Computed values

At the r2SCAN+rVV10 level, KPb4S5 in I4/m shows a transport spin polarization (negative if minority spins dominate) of 0.00 %, a Fermi velocity (RMS average) of 3.70 10⁵ m/s, a min. plasma freq. over all directions of 1.83 eV, a ρλ product of 34.2 10⁻¹⁶ Ω m², a resistivity–mean free path product along the most favorable axis of 20.1 10⁻¹⁶ Ω m² and a ρ0λ along the worst transport axis of 52.8 10⁻¹⁶ Ω m². At the r²SCAN level, the (01-12) facet of Ti2Mn4Al3 in P-3m1 shows a surface energy of 1.77 J/m2. According to r2SCAN+U+rVV10, Ga2Si2O7 in C2/m (no spin) has a calculated minimum vertical gap between the valence and conduction bands of 4.56 eV. At the r²SCAN level, Sr2NdBiO6 in P2_1/c shows a lattice thermal conductivity along the most conductive direction at 300 K (BTE, r2SCAN) of 2.66 W/mK.